Computed values

Formula & System & Functional & Remark & Optical (conductivity) effective mass of holes [m0] & Unscreened Drude plasma energy [eV] \\
\hline
SiGe:B (F-43m, N_B = 8.7×10²⁰ cm⁻³, 3.7% of Ge sites) & ordered alloy supercell, periodic charge-neutral doping, pristine r2SCAN lattice constants, SOC not included & HSE06 on r²SCAN geometries & this method missed its lab check & 0.328 & 1.91 \\
3C-SiC (F-43m) with B on 6.25% of the Si sites (3.0×10²¹ cm⁻³) & periodic array of neutral dopants, at the undoped r2SCAN lattice, no spin-orbit coupling & LAK on r²SCAN geometries & the same calculation in HSE06 missed its lab check & 0.724 & 2.40 \\
2H-MoSe2 (P63/mmc) with As on 1% of the Se sites (3.2×10²⁰ cm⁻³) & bulk layered crystal, periodic array of neutral dopants, at the undoped r2SCAN+rVV10 lattice, no spin-orbit coupling & LAK on r²SCAN+rVV10 geometries & the same calculation in HSE06 missed its lab check & 0.991 & 0.670 \\
W-site-doped 2H-WS₂ (P63/mmc) with an atomic ratio Nb/(W + Nb) of 4.17% (7.7×10²⁰ cm⁻³) & layered crystal in bulk form, neutral dopant superlattice, r2SCAN+rVV10 cell parameters of the undoped host, SOC excluded & TASK on r²SCAN+rVV10 geometries & the same calculation in HSE06 missed its lab check & 0.772 & 1.17 \\
Mo-site-doped 2H-MoS₂ (P63/mmc) with an atomic ratio V/(Mo + V) of 2% (3.7×10²⁰ cm⁻³) & layered crystal in bulk form, neutral dopant superlattice, r2SCAN+rVV10 cell parameters of the undoped host, SOC excluded & LAK on r²SCAN+rVV10 geometries & the same calculation in HSE06 missed its lab check & 0.801 & 0.797 \\
Si3Ge (P-4m2) with In on 12.5% of the Ge sites (1.5×10²¹ cm⁻³) & ordered alloy, periodic array of neutral dopants, at the undoped r2SCAN lattice, no spin-orbit coupling & LAK on r²SCAN geometries & the same calculation in HSE06 missed its lab check; the mass is rough, as the band is strongly mixed & 0.398 & 2.28 \\
1.3×10²¹ cm⁻³ Al-doped SiC (polytype 4H, P63mc, Si-site dopant fraction 2.78%) & periodically repeated neutral dopants, h site coordinated by 4 C, r2SCAN lattice constants of the pristine host, site symmetry 3m, no SOC & HSE06 on r²SCAN geometries & this method missed its lab check; another form is close in energy, and other methods may prefer it & 1.05 & 1.33 \\
2H-MoSe2 (P63/mmc) with Nb on 3.12% of the Mo sites (5.0×10²⁰ cm⁻³) & bulk layered crystal, periodic array of neutral dopants, at the undoped r2SCAN+rVV10 lattice, no spin-orbit coupling & LAK on r²SCAN+rVV10 geometries & the same calculation in HSE06 missed its lab check; the sampled k-points may miss some valleys & 1.03 & 0.823 \\
SiGe (F-43m) with Ga on 0.926% of the Ge sites (2.2×10²⁰ cm⁻³) & ordered alloy, periodic array of neutral dopants, at the undoped r2SCAN lattice, no spin-orbit coupling & TASK on r²SCAN geometries & the same calculation in HSE06 missed its lab check & 0.266 & 1.06 \\
bulk Si (Fd-3m) containing In_Si defects at a site fraction of 1.85% (9.2×10²⁰ cm⁻³) & periodic dopants in the neutral charge state, lattice vectors of the r2SCAN-relaxed undoped host, spin-orbit effects omitted & TASK on r²SCAN geometries & the same calculation in HSE06 missed its lab check; the mass is rough, as the band is strongly mixed & 0.355 & 1.89 \\
2H-MoSe₂:V (P63/mmc, 12.5% Mo-site substitution, [V] = 2.0×10²¹ cm⁻³) & layered crystal in bulk form, neutral dopant superlattice, r2SCAN+rVV10 cell parameters of the undoped host, SOC excluded & r²SCAN on r²SCAN+rVV10 geometries & the same calculation in HSE06 missed its lab check; the sampled k-points may miss some valleys & 1.10 & 1.59 \\
SiGe:B (F-43m, N_B = 7.3×10²⁰ cm⁻³, 3.12% of Ge sites) & ordered alloy supercell, periodic charge-neutral doping, pristine r2SCAN lattice constants, SOC not included & LAK on r²SCAN geometries & the same calculation in HSE06 missed its lab check & 0.338 & 1.73 \\
2H-MoTe₂ (space group P63/mmc) doped with 1.6×10²¹ cm⁻³ niobium occupying 12.5% of the molybdenum sites & layered crystal in bulk form, neutral dopant superlattice, r2SCAN+rVV10 cell parameters of the undoped host, SOC excluded & TASK on r²SCAN+rVV10 geometries & the same calculation in HSE06 missed its lab check; the band is ill-defined at some k-points; the mass is rough, as the band is strongly mixed; the sampled k-points may miss some valleys & 1.39 & 1.27 \\
SiGe (F-43m) with In on 0.926% of the Si sites (2.2×10²⁰ cm⁻³) & ordered alloy, periodic array of neutral dopants, at the undoped r2SCAN lattice, no spin-orbit coupling & LAK on r²SCAN geometries & the same calculation in HSE06 missed its lab check & 0.329 & 0.954 \\
2H-WS2 (P63/mmc) with Nb on 3.12% of the W sites (5.7×10²⁰ cm⁻³) & bulk layered crystal, periodic array of neutral dopants, at the undoped r2SCAN+rVV10 lattice, no spin-orbit coupling & HSE06 on r²SCAN+rVV10 geometries & this method missed its lab check & 0.701 & 1.06 \\
4H-SiC (P63mc) with Ga on 2.78% of the Si sites (1.3×10²¹ cm⁻³) & periodic array of neutral dopants, site beside 4 C (hexagonal), at the undoped r2SCAN lattice, site symmetry 3m, no spin-orbit coupling & LAK on r²SCAN geometries & the same calculation in HSE06 missed its lab check; another form is close in energy, and other methods may prefer it; the mass is rough, as the band is strongly mixed & 1.15 & 1.27 \\
S-site-doped 2H-MoS₂ (P63/mmc) with an atomic ratio P/(S + P) of 2.08% (7.7×10²⁰ cm⁻³) & layered crystal in bulk form, neutral dopant superlattice, r2SCAN+rVV10 cell parameters of the undoped host, SOC excluded & TASK on r²SCAN+rVV10 geometries & the same calculation in HSE06 missed its lab check & 0.860 & 1.11 \\
Te-site-doped 2H-MoTe₂ (P63/mmc) with an atomic ratio As/(Te + As) of 2.08% (5.4×10²⁰ cm⁻³) & layered crystal in bulk form, neutral dopant superlattice, r2SCAN+rVV10 cell parameters of the undoped host, SOC excluded & TASK on r²SCAN+rVV10 geometries & the same calculation in HSE06 missed its lab check; the mass is rough, as the band is strongly mixed; the sampled k-points may miss some valleys & 0.984 & 0.870 \\
Mo-site-doped 2H-MoS₂ (P63/mmc) with an atomic ratio Ta/(Mo + Ta) of 2% (3.7×10²⁰ cm⁻³) & layered crystal in bulk form, neutral dopant superlattice, r2SCAN+rVV10 cell parameters of the undoped host, SOC excluded & LAK on r²SCAN+rVV10 geometries & the same calculation in HSE06 missed its lab check & 0.800 & 0.797 \\
zinc-blende SiC (3C, F-43m) with 3.7% Ga substitution on the Si sublattice (1.8×10²¹ dopants/cm³) & periodic dopants in the neutral charge state, lattice vectors of the r2SCAN-relaxed undoped host, spin-orbit effects omitted & DFT-r2SCAN & the same calculation in HSE06 missed its lab check & 0.775 & 1.78 \\
2H-WS2 (P63/mmc) with As on 1% of the S sites (3.7×10²⁰ cm⁻³) & bulk layered crystal, periodic array of neutral dopants, at the undoped r2SCAN+rVV10 lattice, no spin-orbit coupling & LAK on r²SCAN+rVV10 geometries & the same calculation in HSE06 missed its lab check & 0.708 & 0.846 \\
SiGe:B (F-43m, N_B = 8.7×10²⁰ cm⁻³, 3.7% of Si sites) & ordered alloy supercell, periodic charge-neutral doping, pristine r2SCAN lattice constants, SOC not included & LAK on r²SCAN geometries & the same calculation in HSE06 missed its lab check & 0.343 & 1.87 \\
SiGe (F-43m) with Ga on 3.12% of the Ge sites (7.3×10²⁰ cm⁻³) & ordered alloy, periodic array of neutral dopants, at the undoped r2SCAN lattice, no spin-orbit coupling & DFT-r2SCAN & the same calculation in HSE06 missed its lab check & 0.318 & 1.78 \\
Mo-site-doped 2H-MoSe₂ (P63/mmc) with an atomic ratio V/(Mo + V) of 2% (3.2×10²⁰ cm⁻³) & layered crystal in bulk form, neutral dopant superlattice, r2SCAN+rVV10 cell parameters of the undoped host, SOC excluded & LAK on r²SCAN+rVV10 geometries & the same calculation in HSE06 missed its lab check & 0.994 & 0.669 \\